DFT results

W2V2S5Te3 [P3m1], neutral W vacancy (next to 6 Te), 36-atom cell, from the pure elements by rVV10 -> defect formation energy 1.66 eV
Co8Pt intermetallic [I4/mmm], neutral Co vacancy (V_Co) (next to 11 Co and 1 Pt), 27-atom supercell, Pt-rich conditions by r2SCAN+rVV10 (remark: doubtful: it includes the strain energy of another functional's geometry) -> defect formation energy 1.82 eV
CdRh2O4 (cadmium rhodium oxide) [I41/amd], Ir substitutional on Rh (Ir_Rh), substituted fraction x = 1/8 by r2SCAN -> lattice constant a 6.244 Å, lattice constant c 8.830 Å, mean distance from the doped site to its 6 nearest neighbours 2.074 Å, change in volume per atom 0.515 %
WTi2IrO8 (tungsten titanium iridium oxide) [Cmm2] by SCAN+rVV10 -> density of states within about 0.4 eV of the Fermi level 0.200 states/eV per atom
CuAl5 intermetallic [P-3m1], Au substitutional on Cu (Au_Cu), substituted fraction x = 1/4 by MACE-MPA-0 (machine-learned potential) -> substitution energy -0.41 eV
InAsS3, Si substituting for As in a sheet, 1 in 4 by r2SCAN -> substitution energy -0.26 eV
GdNi4As2 (gadolinium nickel arsenide) [P42/mnm], (100) slab, 10.8-Å-thick slab by PBEsol -> density of states within about 0.2 eV of the Fermi level 0.994 states/eV per atom, spin polarisation near the Fermi level -1.47 %, largest spin moment on one atom 6.959 μB
LaLuCu2O2Se2 [P4mm], P substituting for Se (site 2 of 2), 1 in 8 by r2SCAN+D3(BJ) -> substitution energy 0.99 eV
LaRuIn4 intermetallic, film, in (001) orientation,, ≈15-Å-thick layer with the outermost In substituted by Ga, indices in the ordered crystal's lattice basis by PBEsol (remark: doubtful: the average over energy may be far from the value at the Fermi level itself, and can even change the other way) -> density of states within about 0.2 eV of the Fermi level 0.523 states/eV per atom
Zr5Cu2Al intermetallic [C2/m], Ga substitutional on Al (Ga_Al), substituted fraction x = 1/4 by HSE06 -> substitution energy -0.11 eV
Al4CN2O [I-42m] by r2SCAN -> lattice constant a 4.393 Å, lattice constant c 8.953 Å
Pb3CdSeTe3 [Cm] by r2SCAN -> calculated smallest direct gap 1.128 eV
La4Sc intermetallic [I4/mmm], (110) slab, 7.7-Å-thick slab by r2SCAN -> calculated band gap 0.00 eV
NiCu2Al intermetallic [P4/mmm] by PBEsol -> elastic constant C33 225.6 GPa, elastic constant C44 100.1 GPa, Poisson's ratio (Hill average) 0.328
Ca4Ag3Bi8 intermetallic [P-4m2], neutral Bi vacancy (V_Bi) (site 2 of 4), 30-atom simulation cell by BEEF-vdW -> density of states within about 0.4 eV of the Fermi level 0.469 states/eV per atom
YRhAu2 [P4/mmm], Lu substituting for Y, 1 in 8 by MACE-MPA-0 (machine-learned potential) -> substitution energy -0.26 eV
Sr2FeGa3 intermetallic [P63/mmc], Mn substitutional on Fe (Mn_Fe), substituted fraction x = 1/6 by r2SCAN (remark: not the ground state) -> density of states within about 0.4 eV of the Fermi level 0.449 states/eV per atom, spin polarisation near the Fermi level -14.02 %, net spin moment of the cell 16.71 μB, largest spin moment on one atom 3.882 μB
AlInN2 [Cmmm] by r2SCAN -> volume 13.4 Å³/atom
IrB3 [P63/mmc], (11-20) surface, 5.8 Å film by TM (remark: doubtful) -> density of states within about 0.2 eV of the Fermi level 0.342 states/eV per atom
Cs4CdFeF8 (cesium cadmium iron fluoride) [Cmmm] by PBEsol+DMFT -> largest lasting moment of a d shell in the paramagnet 3.920 μB, largest instantaneous moment of a d shell 3.930 μB
TiNbCAs [P-3m1], (11-20) slab, 8.1-Å-thick slab by HSE06 -> calculated band gap 0.00 eV
NbRu3Ni2Al4 intermetallic [Amm2], (010) slab, 4.2-Å-thick slab by HSE06 (remark: doubtful) -> density of states within about 0.2 eV of the Fermi level 0.402 states/eV per atom
ScMnGe (scandium manganese germanide) [P4/nmm], (001) slab, 20.2-Å-thick slab by PET-OMat-S (machine-learned potential) -> surface energy 0.72 J/m2
BaPt2P3 [P21/c], Pd substituting for Pt (site 1 of 3), 1 in 8 by HSE06 -> calculated widest gap near the Fermi level 0.489 eV, calculated gap between filled and empty levels 0.489 eV
Hf2ZrTiN2 (hafnium zirconium titanium nitride) [Amm2], (010) slab, 15.0-Å-thick slab by r2SCAN+SOC -> density of states within about 0.2 eV of the Fermi level 0.659 states/eV per atom
Ge4Bi2TaNbO12 [P1] by SevenNet-0 (machine-learned potential) (remark: doubtful: it includes the strain energy of another functional's geometry) -> energy of mixing from Ge2BiNbO6 and Ge2BiTaO6 in the R3 structure 1.155 meV/atom
CaY2Se4 (calcium yttrium selenide) [Imma], (110) slab, 11.6-Å-thick slab by MS1 -> ionization energy 5.40 eV
SnGe3SeSTe2 [Pm] by PBEsol -> volume 24.6 Å³/atom
orthorhombic iron disilicide, Co substitutional on Fe (Co_Fe) (site 2 of 2), substituted fraction x = 1/8 by HSE06 (remark: doubtful: the run may have ended in a false, metastable or unconverged electronic or spin state) -> calculated widest gap near the Fermi level 0.289 eV, calculated gap between filled and empty levels 0.201 eV, largest spin moment on one atom 0.647 μB; vs measured: undoped FeSi2 (β, Cmce): band gap = 0.85 eV (direct, approximate)
MnAlSi (manganese aluminum silicide) [I4mm], (110) slab, 10.6-Å-thick slab by r2SCAN (remark: doubtful) -> work function 4.20 eV
MgMnCr4Se8 (magnesium manganese chromium selenide) [F-43m] by DSH -> calculated widest gap near the Fermi level 1.551 eV, calculated gap between filled and empty levels 1.551 eV, largest spin moment on one atom 4.607 μB
Au4InBiSb2 (gold indium bismuth antimonide) [I4/mmm], Ag substitutional on Bi (Ag_Bi), substituted fraction x = 1/4 by PET-OMAD-S (machine-learned potential) -> substitution energy 0.41 eV